Calculated properties

## H-Si(111) surface with each top Si atom singly terminated, etch step (*Si)SiH(OH)2 + HF(g) → *SiH + SiHF(OH)2(g) (HF breaking the last Si-Si back bond), periodic slab with a lateral area of 1.15 nm²
r2SCAN+rVV10 results
change Δp in the outward component of the cell's electric dipole moment from the starting surface to the activated complex: -0.23 e Å
net charge on the reacting F atom at the transition state from Hirshfeld population analysis: -0.19 e
net charge on the reacting H atom at the transition state from Hirshfeld population analysis: 0.02 e
change in outward dipole moment per cell after the reaction step and removal of any gaseous product, relative to the surface before the step: -0.11 e Å

## α-cristobalite SiO$_{2}$ cut along the (101) plane and hydroxylated to 4.9 Q³ Si–OH groups per nm², etch step (*O)3Si(OCH3) + HF(g) → (*O)2SiF(OCH3) + *OH (HF breaking the Si-O back bond), periodic slab with a lateral area of 1.63 nm²
r2SCAN+rVV10 results
out-of-plane dipole change per cell with the reaction products still adsorbed (relative to the surface before reaction, positive outwards): 0.17 e Å